Simulation summary

When the (010) face of NdRhCuGe2 (Cmme, orthorhombic) is calculated with RPBE, the adsorption energy of C by RPBE is 3.15 eV.
We ran RPBE on the (11-21) face of ThIrSn (P-62m, hexagonal) and found that its adsorption energy of C by RPBE is 2.79 eV.
We ran RPBE on the (10-12) surface of Sc2Rh3Ir (P63/mmc) and found that its adsorption energy of C by RPBE is 1.48 eV.
We ran RPBE on the (001) surface of CoGaGe (P4/nmm) and found that its adsorption energy of C by RPBE is 3.18 eV.
We ran RPBE on the (001) face of ThPtAu2 (Pmmn, orthorhombic) and found that its adsorption energy of C by RPBE is 4.43 eV, its adsorption energy of CO by RPBE is -0.38 eV and its adsorption energy of C less that of CO by RPBE is 4.81 eV.
We ran RPBE on the (20-1) face of iron disilicide (C2/m, monoclinic) and found that its adsorption energy of C by RPBE is 1.29 eV, its adsorption energy of O by RPBE is -0.71 eV and its adsorption energy of C less that of O by RPBE is 2.00 eV.
When the (01-11) surface of Rh2In2Sn (P-3m1) is calculated with RPBE, the adsorption energy of C by RPBE is 3.62 eV, the adsorption energy of CH3 by RPBE is 1.05 eV and the adsorption energy of C less that of CH3 by RPBE is 2.57 eV.
We ran RPBE on the (100) face of half-Heusler TbNiSb and found that its adsorption energy of C by RPBE is 3.60 eV.
When the (11-21) face of nickel nitride (P6_322, hexagonal) is calculated with RPBE, the adsorption energy of C by RPBE is 1.52 eV and the adsorption energy of CH3 by RPBE is 0.36 eV.
We ran RPBE on the (100) face of Nd2NiIrC4 (Pmm2, orthorhombic) and found that its adsorption energy of C by RPBE is 2.62 eV.
We ran RPBE on the (110) face of full-Heusler Co2TiSn and found that its adsorption energy of C by RPBE is 1.21 eV, its adsorption energy of CH3 by RPBE is 0.49 eV and its adsorption energy of C less that of CH3 by RPBE is 0.73 eV.
When the (111) face of PdInGa (F-43m, cubic) is calculated with RPBE (remark: relaxed again to a volume 9% larger than its try's), the adsorption energy of C by RPBE is 4.17 eV, the adsorption energy of CH3 by RPBE is 0.78 eV and the adsorption energy of C less that of CH3 by RPBE is 3.39 eV.